Ba2CeUSe6 [P21/c] | r2SCAN+rVV10 | electrons per atom (filled shells, U 5f): 2.8 | band centre from the Fermi level (filled shells, U 5f): -1.89 eV | electrons per atom (filled shells, Se 4p): 4.7 | band centre from the Fermi level (filled shells, Se 4p): -2.73 eV
Ti4GaSi [#124] | r2SCAN | electrons per atom (filled shells, Si 3p): 3.2 | band centre from the Fermi level (filled shells, Si 3p): -3.25 eV
C10H5BrF6O3S [#2] | r2SCAN+rVV10 | electrons per atom (filled shells, C 2p): 2.4 | band centre from the valence band top (filled shells, C 2p): -5.01 eV | electrons per atom (filled shells, H 1s): 0.7 | band centre from the valence band top (filled shells, H 1s): -5.40 eV | electrons per atom (filled shells, O 2p): 4.5 | band centre from the valence band top (filled shells, O 2p): -4.56 eV
Sn2GeF6 [#2] | r2SCAN | electrons per atom (filled shells, Ge 4p): 1.0 | band centre from the valence band top (filled shells, Ge 4p): -3.66 eV | electrons per atom (filled shells, F 2p): 5.6 | band centre from the valence band top (filled shells, F 2p): -4.33 eV